Computed values

reduced-density amorphous InGaZnO4 (ρ = 5.24 g cm⁻³), 8 O atoms (those within 4 Å of the defect) at an O vacancy (charge +2; the missing O was bonded to 2 Ga and 1 Zn; nearest metals Ga at 2.3 Å, Ga at 2.8 Å, Zn at 3.4 Å and In at 4.0 Å)
functional: r²SCAN
remark: not checked against measurements; a learned potential made the glass; without the cell's charged background, about 0.2 eV higher per unit of positive charge
mean initial-state O 1s binding-energy shift (relative to the same atoms without the defect): 0.40 eV